Simulation summary

formula	symmetry	system	theory	remark	result
monoclinic P6Pt4Sr	C2/c	As atom occupying a P lattice site (site 3 of 3), 1 out of 24	DSH	-	calculated widest gap near the Fermi level 0.627 eV; calculated gap between filled and empty levels 0.627 eV
monoclinic In2Lu3N10Sc4Y	C2	-	MACE-MPA-0 (machine-learned potential)	-	bulk modulus 183 GPa
hexagonal C2GeSi2Sn	P63mc	neutral Sn on the Si site (3-fold site), relative to the pure elements, supercell of 36 atoms	r2SCAN+SOC	doubtful: it includes the strain energy of another functional's geometry	formation energy -0.17 eV
ordered As2S1.5Te1.5	-	Se atom occupying a Te lattice site (6-fold site) in a sheet, 1 out of 6	PBEsol+D3(BJ)	doubtful	electron affinity 4.99 eV
tetragonal IrW	P4/mmm	(110) facet, t_film = 7.8 Å	PET-OMat-S (machine-learned potential)	-	surface energy 3.27 J/m²
rhombohedral AsBi2S	R-3m	-	DFT (LDA)	-	lowest optical phonon at the zone centre (negative if imaginary) 51.65 cm⁻¹
monoclinic NbS5TeW2	Cm	2D sheet, 2 ML	rVV10	-	cleavage energy 0.50 J/m²
Nb5Au2	I4/mmm	-	DFT (r2SCAN)	-	density of states within about 0.4 eV of the Fermi level 0.876 states/eV per atom
ThPbI5Br	Cc	-	r2SCANh	-	calculated widest gap near the Fermi level 3.342 eV; calculated gap between filled and empty levels 3.342 eV
hexagonal GePd2	P-62m	-	r2SCAN+SOC	-	formation energy -0.52 eV per atom
tetragonal Co2CuTe4	I41/amd	Sb atom occupying a Te lattice site, 1 out of 16	OFR2	doubtful: it includes the strain energy of another functional's geometry	substitution energy 0.42 eV
cubic VW	Fd-3m	(110) facet, t_film = 8.7 Å	DFT-PBEsol	-	surface energy 3.18 J/m²
orthorhombic Hf2NZr	Pnna	-	DFT-PBEsol	-	density of states within about 0.4 eV of the Fermi level 0.638 states/eV per atom; shear modulus (Hill average) 90.12 GPa; Young's modulus (Hill average) 224.2 GPa; Poisson's ratio (Hill average) 0.244; longitudinal speed of sound in a polycrystal 4.893 km/s; transverse speed of sound in a polycrystal 2.847 km/s
Ni4Al	I4/m	(001) surface, 5.3 Å film	HISS	doubtful: it includes the strain energy of another functional's geometry	surface energy 2.31 J/m²
hexagonal MoN2	P-6m2	-	DFT-PBEsol	-	volume 9.3 Å³ per atom
tetragonal NbRu4Ti3	P4/mmm	(110) facet, t_film = 10.8 Å	GAM	doubtful: it includes the strain energy of another functional's geometry	surface energy 2.83 J/m²
tetragonal SrZn11	I41/amd	-	HSE03	-	density of states within about 0.4 eV of the Fermi level 0.184 states/eV per atom
orthorhombic Cd5HgMg4Te10	C222	-	DFT (r2SCAN)	-	volume 34.7 Å³ per atom
trigonal AsBaTl	P3m1	Zn atom occupying a Tl lattice site, 1 out of 9	r2SCAN+D3(BJ)	-	calculated widest gap near the Fermi level 0.269 eV; calculated gap between filled and empty levels 0.000 eV
TiMoAl2	Imm2	-	PET-OMat-S (machine-learned potential)	-	shear modulus (Hill average) 53.60 GPa; Young's modulus (Hill average) 142.5 GPa; Poisson's ratio (Hill average) 0.329; longitudinal speed of sound in a polycrystal 6.347 km/s; transverse speed of sound in a polycrystal 3.203 km/s; elastic Debye temperature 426.8 K
AlB2-type TaB2	P6/mmm	O substituting for B, 1 in 16	DFT-PBEsol	doubtful	substitution energy 0.91 eV
monoclinic Au5Mg2Pd5	C2/m	-	DFT (r2SCAN)	-	lattice constant a 12.01 Å; lattice constant b 4.036 Å; lattice constant c 8.895 Å
tetragonal Mo5NbW4	P4/mmm	-	DFT-PBEsol	-	lowest optical phonon at the zone centre (negative if imaginary) 56.54 cm⁻¹
TlCoCl3	P63/mmc	neutral O interstitial, 30-atom cell, from the pure elements	DFT-PBEsol	-	formation energy 0.70 eV